DFT results

r²SCAN-D4/SMD//B3LYP-D4 with no outer waters and a literature proton hydration energy gives the aqueous half-reaction [Co(C2H7NO)(H2O)4]³⁺ + e⁻ ⇌ [Co(C2H7NO)(H2O)4]²⁺ (ligand, in any protonation state: ethanolamine) (remark: the same calculation in ωB97M-V/SMD missed its lab check; the method's mean absolute error on like measurements is 0.26 V) a standard reduction potential vs. SHE of 1.49 V.
GGA-PBEsol gives a single Rh atom adsorbed on Rh(110) (remark: functionals disagree on its spin) a nearest-neighbour distance to Rh at the saddle point for the most facile hop of 2.38 angstrom, an adatom height at the transition state of the easiest hop, relative to the clean surface's outermost atom of 1.18 angstrom, a Bader charge in the transition state (TS) of the easiest hop of -0.03 e and a magnitude of the Hirshfeld atomic spin population N↑ − N↓ of the adatom at the easiest hop's saddle point of 0.00 μB.
HSE06 on r²SCAN geometries gives the recoil ejection of F from the surface of Si(100)-(2×1) with F-saturated dimers (1 F on each dimer Si) (kick 25° from the outward normal at a random open azimuth to the F atom, which has 1 F-Si bond to the surface and is outermost, 1.18 nm² cell at 0 K) (remark: the same calculation in r2SCAN missed its lab check on differences between elements' cohesive energies) an unrelaxed removal energy of neutral F (all atoms fixed) of 5.61 eV.
HSE predicts that Be on W's site in 2H-WSe2 (P63/mmc) (remark: a lower state may be missing) has a (0/-) acceptor level above the valence band of 0.47 eV, a (0/-) acceptor level below the conduction band of 1.05 eV, a (-/2-) double acceptor level above the valence band of 1.01 eV and a (-/2-) double acceptor level below the conduction band of 0.51 eV.
rev-vdW-DF2 predicts that pyrrole adsorbed on bare RuAl(110) (undissociated, 1.00 molecules/nm²) (remark: the same calculation in r2SCAN+rVV10 missed its lab check) has an adsorbate binding energy E_b (more negative = stronger binding) of -1.63 eV.
r²SCAN+rVV10 predicts that Be,O-codoped wurtzite Al0.75Sc0.25N with 8.33% of the cation sites occupied by Be and 8.33% of the anion sites by O (fully relaxed, single Al32Sc12Be4N44O4 SQS) has an effective CN of Al of 4.0, a mean Al bond length of 1.891 angstrom, an effective CN of Be of 3.0, a mean Be bond length of 1.699 angstrom, an effective CN of Sc of 4.0 and a mean Sc bond length of 2.069 angstrom.
rev-vdW-DF2//r²SCAN+rVV10 predicts that TaCl5 adsorbed on a full inhibitor layer of butanethiol (bound by BuSH → C4H9* + S* + ½ H2; 2.7 per nm²) on bare W(110) (1.48 nm² cell) (remark: not checked against measurements; it binds more strongly between the inhibitors) has an adsorption energy for molecular (undissociated) adsorption, negative if favourable of -0.76 eV.
harmonic transition-state theory on r²SCAN+rVV10//rev-vdW-DF2 predicts that the dissociation step *BHN(CH3)2 → *N(CH3)2 + *BH on the (111) facet of Mo (remark: the same calculation in rev-vdW-DF2 missed its lab check on barriers) has a log10 of the forward rate constant in s⁻¹ at 200 °C of 5.5, a log10 of the forward rate constant in s⁻¹ at 300 °C of 6.9, a log10 of the forward rate constant in s⁻¹ at 400 °C of 7.8 and a log₁₀(k_−1/s⁻¹), reverse step, per site with θ = 1 for each reacting adsorbate, T = 300 °C of 4.8.
HSE06-D3(BJ)//r²SCAN+rVV10 predicts that the reaction MoCl5 → MoCl4* + Cl* at a full inhibitor layer of bis(dimethylamino)dimethylsilane (bound by SiMe2(NMe2)2 + 2 H* → SiC4H13N* + C2H7N; 2.0 per nm²), less one molecule per cell, on amorphous WO3 slab with a surface OH density of 4.1 per nm², modeling the native oxide on tungsten (A = 1.46 nm² per cell) (remark: not checked against measurements; one patch of a glass that a learned potential made) has a reaction energy to the adsorbed products, relative to the separated reactants of -1.46 eV.
B3LYP-D4/C-PCM with no outer waters gives aqueous [Zr(H2NSO3)(OH)3(H2O)3] (capped octahedral, singlet, ligand bound by 1 sulfuryl O; ligand, in any protonation state: sulfamate) a bond length from Zr to the ligand's sulfuryl O of 2.299 Å, a min. bond length (Zr-OH) of 2.016 angstrom, a greatest zirconium–oxygen distance to coordinated OH⁻ of 2.033 angstrom, a shortest zirconium–water bond length of 2.335 angstrom and a length of the longest zirconium–water bond of 2.371 angstrom.
transition-state theory on HSE06-D3(BJ)//r²SCAN+rVV10 gives the reaction O-[C3H9Si]* + MoO2Cl2 → O-MoOCl2(O[C3H9Si])* at a full inhibitor layer of (dimethylamino)trimethylsilane (bound by SiMe3(NMe2) + H* → SiC3H9* + C2H7N; 2.8 per nm²) on a-SiO2 (4.1 OH/nm²) (10 Pa gas pressure, 1.45 nm² cell) (remark: not checked against measurements; an unconfirmed saddle; one patch of a glass that a learned potential made; the slab has a lower form; with estimated vibrations) a log10 of the rate constant from the adsorbed state in s⁻¹ at 400 °C of 0.0.
CCSD(T)//ωB97X-D3(BJ) gives the gas-phase ion-pair formation e⁻ + LiMe → Li⁺ + CH3⁻ + e⁻ (remark: not checked against measurements) a thermodynamic threshold energy at 0 K of 7.35 eV.